Calculated properties

Crystal, Space group, Case, Theory, Result
ZrCoNiCu, Pmmm, -, PBEsol, lowest optical phonon at the zone centre (negative if imaginary) 149.5 cm⁻¹
TaRuPd4, #216, constrained to the TaRuNi4 lattice, r2SCAN, mean distance to the nearest neighbour 2.462 Å; mean distance from the Pd site to its 6 nearest neighbours 2.332 Å